Computed values

Formula	Space group	System	Theory	Remark	Result	experiment
Al2BSb3	I-4m2	-	B3LYP	-	computed smallest direct gap 1.345 eV	-
MnAl2Te4 (manganese aluminum telluride)	I-42m	-	LDA	-	volume 29.6 Å³ per atom	-
Zn3AsClI2	Pm	-	r²SCAN	-	formation energy -0.73 eV per atom	-
BaSnO3	Imma	-	GW (G0W0 from r2SCAN)	-	computed band gap 2.78 eV	BaSnO3 (perovskite, Pm-3m): band gap = 3.1 eV
intermetallic TaPd2Ni	P4/mmm	(001) plane strained biaxially by -2.4%	vdW-DF2	-	lowest optical phonon at the zone centre (negative if imaginary) 80.27 cm⁻¹	-
Mn2ZnGaGe2	Cmcm	-	vdW-DF-cx	-	density of states within about 0.4 eV of the Fermi level 0.415 states/eV per atom; spin polarisation near the Fermi level -20.46 %; largest spin moment on one atom 2.059 μB	-
Cd2Mg2STe3	Amm2	-	PBEsol	doubtful	static dielectric constant 9.6	-
Cu2InGaTe4 (copper indium gallium telluride)	I-42m	(001) plane strained biaxially by +0.5%	PET-MAD-S 1.6 (machine-learned potential)	-	lowest optical phonon at the zone centre (negative if imaginary) 52.68 cm⁻¹	-
AgZrZn2	Amm2	-	PBEsol	-	density 8.273 g/cm³; mean distance to the nearest neighbour 2.667 Å; lattice constant a 4.223 Å; lattice constant b 2.845 Å; lattice constant c 11.02 Å; mean distance from the Ag site to its 13 nearest neighbours 2.918 Å	-
CdV2Te4 (cadmium vanadium telluride)	C2/m	same cell size and shape as MgV2Te4	HSE12	-	computed band gap 0.00 eV	-
intermetallic NbPd2	Immm	(100) plane strained biaxially by -1%	rVV10	-	computed band gap 0.00 eV	-
chalcopyrite LiInTe2	I-42d	-	HSE06	-	computed smallest direct gap 2.261 eV	band gap = 1.46 eV (chalcopyrite)
Ba2SrRuO6 (barium strontium ruthenium oxide)	I4/m	ε_biax = -1.5% in the (001) plane, all other strains zero	PBEsol	not the ground state	lowest optical phonon at the zone centre (negative if imaginary) 60.58 cm⁻¹	-
intermetallic SrMn2Bi2	P-3m1	same cell size and shape as CaMn2Bi2	PBEsol	-	lowest optical phonon at the zone centre (negative if imaginary) -28.59 cm⁻¹	-
intermetallic NbIrSn	F-43m	(001) plane strained biaxially by -0.8%	HSE06	-	computed band gap 1.29 eV	-
metallic rhodium	P6_3/mmc	-	r²SCAN	without LO-TO splitting	highest zone-center phonon 246 cm⁻¹	-
alpha-gallia	R-3c	ε_[1-100] = +3%, uniaxial	HSE06	-	computed smallest direct gap 4.639 eV	unstrained Ga2O3 (α (corundum), R-3c): smallest direct gap = 5.3 eV
AgCu2Cl4 (silver copper chloride)	I-4	-	r²SCAN	-	formation energy -0.66 eV per atom	-
D022 VNi3	-	sheared by +3.38% between the [100] and [001] axes	SG4	-	density of states within about 0.2 eV of the Fermi level 0.661 states/eV per atom; mean Fermi velocity 2.725 10⁵ m/s; energy relative to the unstrained cell 5.953 meV/atom; shear stress 5.201 GPa	-
HfPdCu4	F-43m	-	HSE06	-	computed band gap 0.00 eV	-
La2Rh2AlSi (lanthanum rhodium aluminum silicide)	P4mm	-	HSE06	-	lowest optical phonon at the zone centre (negative if imaginary) 95.62 cm⁻¹	-
cadmium orthosilicate	I-42d	-	B1WC	-	computed band gap 2.98 eV	-
intermetallic CaPd2Sn	P4/mmm	-	PBEsol	-	elastic constant C13 84.30 GPa; elastic constant C33 115.3 GPa; elastic constant C44 27.43 GPa; Drude plasma energy (mean over directions) 5.632 eV; Drude plasma energy (in the basal plane) 4.918 eV; Drude plasma energy (along c) 6.838 eV	-
CaAlSi (calcium aluminum silicide)	P4/nmm	-	PET-OMat-S (machine-learned potential)	-	elastic constant C44 29.90 GPa; Poisson's ratio (Hill average) 0.268; longitudinal speed of sound in a polycrystal 5.732 km/s; transverse speed of sound in a polycrystal 3.227 km/s; elastic Debye temperature 386.2 K	-
β-ErH2	Fm-3m	+2% biaxial strain in the (110) plane	PBEsol+SOC	-	magnetic moment 0.79 μB per atom	-
Cs2NiBr5 (cesium nickel bromide)	I4mm	-	r²SCAN	-	elastic constant C33 16.33 GPa; elastic constant C44 7.25 GPa; largest spin moment on one atom 0.907 μB; Poisson's ratio (Hill average) 0.285; longitudinal speed of sound in a polycrystal 2.139 km/s; transverse speed of sound in a polycrystal 1.172 km/s	-
Ga4P3Sb	I-42m	-	r2SCAN0	-	computed band gap 2.40 eV	-
CuCd2InS4 (copper cadmium indium sulfide)	I-42m	-	HISS	-	computed smallest direct gap 2.109 eV; hole mass (harmonic mean over directions) 0.588 m_e; shear modulus (Hill average) 23.54 GPa; Young's modulus (Hill average) 63.20 GPa; elastic constant C11 82.85 GPa; elastic constant C12 56.74 GPa	-
Sc3Ru2Al	P4/mmm	-	r2SCAN+D3(BJ)	-	formation energy -0.65 eV per atom	-
aluminium monoxycarbide	R-3m	(10-10) plane strained biaxially by +1.5%	r²SCAN	-	computed smallest direct gap 0.995 eV	-
WNi3	P63/mmc	-	r²SCAN	-	volume 11.6 Å³ per atom	-
Ga2PBi	P-4m2	on the lattice of Ga2PSb	r²SCAN	-	mean distance to the nearest neighbour 2.456 Å; mean distance from the Bi site to its 4 nearest neighbours 2.629 Å	-